First-principles data

Within r2SCAN meta-GGA, the Ti-F pair (Ti on Ru's site and F off-centre on a vacant Ru site) in Ru [P63/mmc] (96-site supercell, 1.98 Å apart, on lattice sites 2.65 Å apart, sharing 2 host neighbours, F beside 2 Ru) (remark: this method missed its lab check on indium's pairs in Cu and Ag; may include binding to the vacancy beside F; the interaction reaches far, so further shells and periodic images may matter) is found to have a binding energy (positive for attraction) of 0.975 eV. Within r2SCAN meta-GGA, a pair of substitutional ruthenium (replacing molybdenum) and interstitial nitrogen atoms in Mo [Im-3m, #229] (108-site supercell, 1.93 Å apart, sharing no host neighbours, N beside 5 Mo) (remark: not checked against measurements; the interaction reaches far, so further shells and periodic images may matter) is found to have a binding energy (positive for attraction) of 0.241 eV.